Calculated properties

rutile IrO2, N replacing O, sublattice concentration 1/16 by SevenNet-0 (machine-learned potential) -> substitution energy 2.99 eV
InAlP2 [R3m], (11-20) surface, 9.9 Å film by r2SCAN -> surface energy 0.80 J/m²
Co1 Ni1 Si8 Ti2 [Cmmm], neutral Ti vacancy, vs. pure elements, 24 atoms/cell by r2SCAN -> formation energy 4.23 eV
wurtzite BeO [P63mc], (10-10) surface, d_slab = 9.3 Å by PBE (remark: doubtful: it includes the strain energy of another functional's geometry) -> surface energy 1.33 J/m²
C5 Mo6 [C2/m] by PBEsol -> formation energy -0.04 eV per atom
alpha-PbO [P4/nmm], isolated sheet, layer number N = 1 by LDA -> electron affinity 2.33 eV
MgCl2 [Pmma], sheet, 3 layers by TPSS -> computed smallest direct gap 4.795 eV; vs lab value: bulk MgCl2 (R-3m): band gap = 9.2 eV
YLu3Ni4Sb4 [P-43m] by r2SCAN -> density 9.076 g/cm³, mean distance to the nearest neighbour 2.699 Å, lattice constant a 6.252 Å, mean distance from Lu to its 4 nearest neighbours 2.699 Å, mean distance from Y to its 4 nearest neighbours 2.731 Å